the aqueous cleavage of the Ge-H bond of GeF3-H by F⁻, 3 further explicit waters, etchant at 1 mol/L, an alternative to the lowest path found, associative path by ωB97M-V/C-PCM//B3LYP-D4 (remark: this method missed its lab check; rough, as a constrained structure stands in for a saddle; ωB97M-V's barriers for Ge and SiGe are far above those from measured etch rates) -> maximum Gibbs energy rise from the reactants or any minimum to a later transition state at 25 °C 102.0 kJ/mol
reactant complex of the gas-phase oxygen transfer Ir(C2H4)Cp + N2O → IrO(C2H4)Cp + N2, singlet state by PBE0-D3(BJ)//ωB97X-D3(BJ) (remark: not checked against measurements) -> ΔH_298 with respect to the isolated reactants -92.6 kJ/mol
bare molybdenum(110), inhibitor layer of phenol (bound by phenol → C6H5O* + ½ H2), slab cell with a surface area of 1.54 nm² by RPBE//r2SCAN+rVV10 (remark: r2SCAN+rVV10 missed its lab check on layers' densities and losses; its electronic state is in doubt) -> reaction energy per additional molecule on increasing the coverage from 2.6 to 3.3 nm⁻² 0.87 eV
θ-Al<sub>2</sub>O<sub>3</sub>, nitrogen-for-oxygen substitution, charge +2, spin 1/2, on the O site with 3 Al at a mean 1.83 Å, about C1 symmetry, nucleus: Al with 3 O at 1.72 to 1.75 Å and 1 N at 1.91 Å, 1.91 Å from the atom with the most spin by DD-PBE0 on HSE06 geometries (remark: the isotropic part lacks core polarization) -> isotropic component of the aluminum-27 hyperfine interaction -25.6 MHz, axial hyperfine coupling constant b of ²⁷Al with A∥ = a + 2b 1.38 MHz
AlN (wurtzite), In content 12.5% and Gd content 12.5% of cation sites, fully relaxed, single Al<sub>36</sub>In<sub>6</sub>Gd<sub>6</sub>N<sub>48</sub> SQS by r2SCAN+rVV10 -> effective number of nearest neighbors of Al 4.0, mean bond length at Al sites 1.910 Å, effective number of nearest neighbors of Gd 4.0, mean bond length at Gd sites 2.233 Å, effective number of nearest neighbors of In 4.0, mean bond length at In sites 2.141 Å
BAs (F-43m), slip by 1/6[11-2] on (111), in the glide set, with 2×10²⁰ free electrons per cm³ by r²SCAN (remark: not checked against measurements) -> unstable stacking fault energy γ<sub>usf</sub> with relaxation only normal to the slip plane 2476 mJ/m², fraction of the full slip at which the generalized stacking fault energy peaks, relaxed only along the normal 0.5, ideal shear strength (atoms relaxed only normal to the slip plane) 43.22 GPa, generalised stacking fault energy at complete slip, with relaxation restricted to the normal direction 62.8 mJ/m²
free-standing (001) slab of polar orthorhombic (Pca21) ZrO<sub>2</sub> with 2 cation layers, P along c, adsorption of 1 OH⁻ on the P+ surface and 1 H⁺ on the P− surface per 27 Å² by LDA on r2SCAN+rVV10 geometries (remark: not checked against measurements; it may have no barrier to the lower form; only metastable) -> surface energy (mean of both faces, relative to the crystal and free H2O at 0 K) 1.15 J/m^2, relative energy (references: bulk monoclinic P21/c and free H<sub>2</sub>O, 0 K) 996.2 meV per cation
NH<sub>3</sub> overlayer on Ir(211), lateral cell area: 1.09 nm² by r2SCAN+rVV10//rev-vdW-DF2 -> adsorption energy per adsorbate averaged over the adlayer, 0.9 per square nanometre, negative if bound -1.63 eV, adsorption energy per adsorbate averaged over the adlayer, 3.7 per square nanometre, negative if bound -1.33 eV, adsorption energy per adsorbate averaged over the adlayer, 5.5 per square nanometre, negative if bound -1.12 eV, adsorption energy per adsorbate averaged over the adlayer, 7.3 per square nanometre, negative if bound -0.92 eV
atomic S on the Al-terminated θ-CuAl2(001) surface, S at 1.4 at./nm², strongest binding site by r2SCAN+rVV10 on rescaled rev-vdW-DF2 geometries (remark: the same calculation in rev-vdW-DF2 missed its lab check on pure metals) -> energy of adsorption per S atom from H<sub>2</sub>S gas with release of H<sub>2</sub> gas (negative for an exothermic process) -2.41 eV
a-Si<sub>3</sub>N<sub>4</sub> surface bearing 4.3 NH<sub>2</sub> groups and 4.3 NH groups per nm², reaction [C2H3O2]* + MoO2Br2 → Br* + [C2H3O2]MoO2Br at a full inhibitor layer of acetic acid (bound by AcOH + NH2* → C2H3O2* + NH3; 4.3 per nm²), slab cell with a surface area of 1.16 nm² by HSE06-D3(BJ)//r2SCAN+rVV10 (remark: not checked against measurements; its edge-sharing tetrahedra may be unusually reactive; one patch of a glass that a learned potential made; the separated products may be too high; the slab has a lower form) -> energy of the separated products relative to the separated reactants 0.56 eV
antipolar orthorhombic (Pbca) ZrO<sub>2</sub> with Sn on 3.12% of cation sites and uncompensated O vacancies on 1.56% of O sites, fully relaxed, single Zr<sub>31</sub>SnO<sub>63</sub> SQS by r2SCAN+rVV10 (remark: not checked against measurements) -> min(a<sub>pc</sub>, b<sub>pc</sub>, c<sub>pc</sub>) 5.021 Å, middle pseudocubic lattice parameter 5.096 Å, largest of the three pseudocubic cell lengths 5.268 Å
the aqueous cleavage of the Si-Si bond of SiF2-Si on an edge of a ten-atom cage cut from silicon and capped with H, as on a (100) face (a cluster model of silicon) by OH⁻, 3 further explicit waters, etchant at 1 mol/L, associative path by r2SCAN-D4/SMD//B3LYP-D4 (remark: this method missed its lab check; rough, as its top isn't a saddle) -> maximum Gibbs energy rise from the reactants or any minimum to a later transition state at 25 °C 39.0 kJ/mol, log₁₀(k<sub>TST</sub>/s⁻¹) per bond (25 °C, [etchant] = 1 M) 6.0
single gas-phase pair of neutral Zn and Lu atoms, head-on impact, CM-frame energies, lowest electronic state obtained by scalar-relativistic r2SCAN (remark: not checked against measurements) -> distance of closest approach r<sub>0</sub> at E = 1000 eV 0.650 Å, distance of closest approach r<sub>0</sub> at E = 3000 eV 0.4744 Å
gas-phase reaction MgCp2 + H2O → MgCp(OH) + CpH by ωB97M(2)//PBE0-D3(BJ) (remark: not checked against measurements; the saddle lies below the separated products; the barrier from the reactants' complex may be much higher) -> single-step enthalpy barrier at 298 K from separated reactants 27.3 kJ/mol
m-HfO<sub>2</sub>, silicon-for-oxygen substitution, at the 4e position, surrounded by 3 hafnium and 1 oxygen atoms averaging 2.19 Å away by r2SCAN with HSE06 band edges (remark: such peaks were too low in GaN) -> vertical emission energy for radiative electron capture by the +3 state 1.76 eV
bulk crystalline ZnO (P63mc), etch reaction ZnO(s) + 2 H(Me2amd)(g) → Zn(Me2amd)2(g) + H2O(g) (Me2amd = N,N'-dimethylacetamidinate) by rev-vdW-DF2//r2SCAN+rVV10 (remark: only r2SCAN+rVV10 has a lab check's verdict) -> energy change of the overall reaction per etched atom 1.14 eV
bare cubic TaN(100), distorted, C atom (bonded to 3 H and N; one of 4 alike) of intact adsorbed SiMe2(NMe2)2, coverage 0.65 per nm² by RPBE ΔSCF on r2SCAN+rVV10 geometries (remark: not checked against measurements; the thin slab distorts; the surface is metastable, as it has a lower form; partly dissociated, with a bond stretched by over 18%; the slab is probably too thin, so it may be 0.4 eV off; the hole is probably overscreened in this small cell) -> C 1s core-level shift relative to C bonded to 3 H and N in gas-phase SiMe2(NMe2)2 after adding the work function of the adsorbate-free surface -1.60 eV
O interstitial in amorphous In-Ga-O (In:Ga = 1:5), at a site where it rests at charge 0 as a peroxide ion, with O bonded to Ga at 1.88 Å, In at 2.13 Å, and O bonded to Ga at 1.86 Å, Fermi level at the conduction band minimum, against ½O2 by DD-PBE0 (remark: a learned potential made the glass; not checked against measurements, and a related check on crystals missed; a single hole may be bound too weakly; one site in one model) -> E<sub>f</sub> (q = -1) -0.43 eV
second transition state in the aqueous oxidation of the Si-H bond of Si(GeH3)F2-H (a cluster model of SiGe) by H2O2, 3 further explicit waters, etchant at 1 mol/L, multistep oxidation; at this point: H-O forms, Si-H breaks, O-O breaks and H transfer by ωB97M-V/SMD//B3LYP-D4 (remark: probably too high, as this functional overestimates saddles with a long O-O bond) -> WBI(Si–H_leaving) 0.54, IAO partial charge of the central Si 1.46 e, q<sub>IAO</sub>(leaving H) -0.17 e
reaction Ru(C2H5)Cp(CO)2* + O* → Ru(C2H4)Cp(CO)2* + OH* on Ru(10-15) by optB88-vdW//rev-vdW-DF2 (remark: this method puts whole depositions too far uphill) -> reaction energy at infinite separation of the adsorbed species -0.91 eV
Lu5Sn3 (P63/mcm), r2SCAN structure by LAK + Boltzmann transport with a constant relaxation time (remark: the same calculation in r2SCAN missed its lab check on Hall coefficients for a constant mean free path; may not be converged) -> low-field Hall coefficient R<sub>0</sub> for H ∥ a at T = 295 K -19.8 ×10⁻¹⁰ m³/C, low-field ordinary Hall coefficient R<sub>H</sub> at 295 K for B ∥ c -10.4 ×10⁻¹⁰ m³/C, ordinary Hall coefficient R<sub>0</sub> in the weak-field limit at 295 K, averaged over directions (negative for electron-like carriers) -16.7 ×10⁻¹⁰ m³/C
the gas-phase reaction Ru(PhEt)(C4H6) → Ru(C4H6) + PhEt, C4H6: butadiene, PhEt: ethylbenzene by a collision-limit estimate on ωB97M(2)//PBE0-D3(BJ) (remark: not checked against measurements; far from the other functionals) -> upper bound on log10(k∞/s⁻¹) at 200 °C -19.4, upper bound on log10(k∞/s⁻¹) at 300 °C -12.6, upper bound on log10(k∞/s⁻¹) at 400 °C -7.8
single Cu adatom on bare rutile TiO2(110) by transition-state theory on PBEsol with r2SCAN+rVV10's prefactor (remark: the same calculation in r2SCAN+rVV10 missed its lab check on barriers; depends on the slab's thickness) -> Γ<sub>hop</sub> per path in the second easiest direction at 25 °C 1.1e-10 s⁻¹, Γ<sub>hop</sub> per path in the second easiest direction at 100 °C 4.1e-06 s⁻¹, Γ<sub>hop</sub> per path in the second easiest direction at 250 °C 0.67 s⁻¹, Γ<sub>hop</sub> per path in the second easiest direction at 400 °C 530 s⁻¹
gas-phase dissociation NiCl2(NCMe)⁺ → NiCl2⁺ + MeCN, NCMe: acetonitrile by ωB97M-V//ωB97X-D3(BJ) (remark: not checked against measurements; spin-contaminated; a ground state's spin is unsure) -> energy change on dissociation at 0 K 2.84 eV